Sc6Zr2N (space group C2/c)
functional: r2SCAN
mean atoms-in-molecules (AIM) charge on Sc: 0.85 e
mean atoms-in-molecules (AIM) charge on Zr: -1.51 e
mean atoms-in-molecules (AIM) charge on N: -2.10 e

KTl2CrCl6 (space group P21/c)
functional: r2SCAN+U+rVV10
mean atoms-in-molecules (AIM) charge on K: 0.85 e
mean atoms-in-molecules (AIM) charge on Tl: 0.77 e
mean atoms-in-molecules (AIM) charge on Cr: 1.68 e
mean atoms-in-molecules (AIM) charge on Cl: -0.68 e

CoIr3 (space group P-6m2)
functional: r2SCAN
mean atoms-in-molecules (AIM) charge on Co: 0.44 e
mean atoms-in-molecules (AIM) charge on Ir: -0.15 e

Sr2CuF6 (space group Cmce)
functional: r2SCAN
mean atoms-in-molecules (AIM) charge on Sr: 1.73 e
mean atoms-in-molecules (AIM) charge on Cu: 1.37 e
mean atoms-in-molecules (AIM) charge on F: -0.81 e